Calculated properties

Task: estimate the r2SCAN+rVV10 result for SbTeSe4 in P2/m.
Answer: E_exf per unit area 20.8 meV/Å^2 and exfoliation energy per unit area without the van der Waals term 6.41 meV/Å^2

Task: estimate the r2SCAN+rVV10 result for NiCrTe4 in C2/m.
Answer: E_exf per unit area 27.7 meV/Å^2

Q: What does r2SCAN+rVV10 give for 1T-PtTe2?
A: The E_exf per unit area is 26.5 meV/Å^2.

Q: What does r2SCAN+rVV10 give for CrTa2S6 in C2/m?
A: The E_exf per unit area is 21.89 meV/Å^2.

Q: What does r2SCAN+rVV10 give for AgVP2Se6 in P1?
A: The E_exf per unit area is 16.7 meV/Å^2.

Q: What does vdW-DF3-opt2 give for NdB in Cmcm?
A: The E_exf per unit area is 90.17 meV/Å^2.

Task: estimate the r2SCAN+D4 result for HfTe5 in Cmcm.
Answer: E_exf per unit area 13.3 meV/Å^2 and exfoliation energy per unit area without the van der Waals term 3.94 meV/Å^2

Q: What does r2SCAN+D4 give for GeSbSe in C2/m?
A: The E_exf per unit area is 19.9 meV/Å^2 and the exfoliation energy per unit area without the van der Waals term is 9.22 meV/Å^2.